Calculations on the Cu_Al^{0} defect in ZrCuAl (space group P31m) (calculated in a cell of 27 atoms) with r2SCAN meta-GGA yield a mean outward NN displacement Δr around the defect of -0.021 angstrom and a maximum host-atom displacement of 0.081 angstrom.